- Si(100)-(2×1) surface made up of H–Si–Si–NH2 dimers with all NH2 groups on one side of the row, band of the bend of NH bonded to two Si (the lower in wavenumber of 2 such; one mode per cell) at the reacting site after the step N-H* + SiMe3(NMe2) → N-SiMe3* + HNMe2, 1.2 nm² supercell: rev-vdW-DF2 (remark: the product may have lower forms) ω_harm 547 cm-1
- α-cristobalite SiO2(101) surface with 4.9 single silanol groups per nm², band of the rock of CH3 bonded to Si (mixed with the antisymmetric Si-C stretch of CH3 bonded to Si; the 2nd highest in wavenumber of 3 such; 2 modes per cell) at the reacting site before the step O-SiMe3* + [AlMe2(OiPr)]2 → O-Al2Me3(OiPr)2* + SiMe4 (earlier: SiMe3(NMe2) binds at O-H and loses NMe2 as HNMe2), 1.6 nm² supercell: r2SCAN+rVV10 (remark: such values missed their lab check in r2SCAN+rVV10) harmonic vibrational frequency (intensity-weighted average) 763 cm-1, ν̃_harm with H replaced by ²H 622 cm-1
- β-Si3N4(0001) with 6.0 NH2 and 6.0 NH per nm², band of the Mo-C stretch of C bonded to Mo and O (mixed with the torsion of NH2 bonded to Si; the lower in wavenumber of 2 such; one mode per cell) at the reacting site after the step Mo(CO)6 → Mo(CO)5* + CO, 1.5 nm² cell: r2SCAN+rVV10 (remark: such values missed their lab check in r2SCAN+rVV10; the product may have lower forms; less sure, as it couples to atoms that were held) ω_harm 424 cm-1, ν̃_harm with H replaced by ²H 424 cm-1
- hydroxylated α-Al2O3(1-102), with 4.1 terminal OH and 4.1 bridging OH per nm², band of the Al-O stretch of OH bonded to Al (one mode per cell) at the reacting site before the step O-H* + SiMe3(NMe2) → O-SiMe3* + HNMe2, 1.2 nm² cell: DFT (PBEsol) (remark: such values missed their lab check in r2SCAN+rVV10) ω_harm 639 cm-1
- bare buckled-dimer Ge(100)-p(2×2) surface, band of the symmetric N-C stretch of CH3 bonded to N (the lower in wavenumber of 2 such; one mode per cell) at the reacting site after the step Hf(NMe2)4 → Hf(NMe2)3* + NMe2*, 1.3 nm² supercell: r2SCAN+rVV10 (remark: the product may have lower forms) ω_harm 908 cm-1, ν̃_harm with H replaced by ²H 808 cm-1
- clean Ir(111) surface, band of the antisymmetric Mo-O stretch of O bonded to Ir and Mo (one mode per cell) at the reacting site after the step MoO2Cl2 → MoO2Cl* + Cl*, 1.0 nm² supercell: DFT (PBEsol) (remark: such values missed their lab check in r2SCAN+rVV10; the product may have lower forms) ω_harm 771 cm-1
- hydroxylated monoclinic HfO2(-111), with 2.3 terminal OH and 2.3 bridging OH per nm², band of the Hf-F stretch of F bonded to Hf and Mo (mixed with the skeletal bend at Mo bonded to five F and two O; Hf-O stretch of OH bonded to two Hf; the lower in wavenumber of 2 such; one mode per cell) at the reacting site before the step O-MoF5* + H2O → O-MoF4(OH)* + HF (earlier: MoF6 binds at O-H and loses F as HF), 1.3 nm² cell: DFT (PBEsol) (remark: such values missed their lab check in r2SCAN+rVV10; other bonds also changed, which the equation doesn't show; less sure, as it couples to atoms that were held) ω_harm 402 cm-1
- OH-terminated amorphous InGaZnO4 (6.9 OH nm⁻²), band of the scissor of CH2 bonded to C and O (3 modes per cell) at the reacting site after the step O-H* + Si(OEt)4 → O-Si(OEt)3* + EtOH, 1.2 nm² supercell: DFT (PBEsol) (remark: such values missed their lab check in r2SCAN+rVV10; one small patch, and a learned potential made the glass; the product may have lower forms) harmonic vibrational frequency (intensity-weighted average) 1440 cm-1
- wurtzite GaN (P63mc), P on N's site next to a vacancy of N, charge +1, C1 symmetry, local vibrational mode: the 2nd highest of 3, in a phonon gap: DFT (r2SCAN) (remark: its lab check passed, but had no case like this) harmonic vibrational wavenumber 474 cm-1
- monoclinic ZrO2 (P21/c), Ca on Zr's site next to N on O's site, charge +3, at a 3-fold site of O, C1 symmetry, local vibrational mode: the highest of 3, mainly a stretch of O-N: PBEsol at r2SCAN's lattice (remark: its lab check passed, but had no case like this; the structure may be metastable in r2SCAN) harmonic vibrational wavenumber 1365 cm-1
- C-type yttrium(III) oxide, germanium-silicon pair (Ge_Y–Si_Y), charge +2, C1 symmetry, local vibrational mode: the highest of 4 found about its light atoms, mainly a stretch of O-Si: DFT (r2SCAN) (remark: its lab check passed, but had no case like this) harmonic vibrational wavenumber 831 cm-1, harmonic frequency with the defect's ²⁸Si replaced by ³⁰Si 823 cm-1, ¹⁸O-labelled mode wavenumber in the harmonic approximation (label replacing one ¹⁶O at 1.66 Å from the Si of the defect) 804 cm-1
- gallium monophosphide, nitrogen-sulfur pair (N_P–S_P), charge +1, Cs symmetry, local vibrational mode: the 2nd highest of 3: HSE06 at r2SCAN's lattice harmonic wavenumber for a supercell of 64 lattice sites with single-k-point sampling 484 cm-1